{"compound": "Si(001)-2×1 with all other surface sites capped by H", "system": "band of the rock of GeH3 bonded to Ge (2 modes per cell) at the reacting site before the step GeH3* → GeH* + H2(g) (at the two atoms of one dimer (Ge-GeH3 and Ge-H)), cell covering 2.4 square nanometres", "method": "DFT (PBEsol)", "remark": "not checked against measurements", "infrared intensity (per cell, field normal to the surface) [km/mol]": 0.9}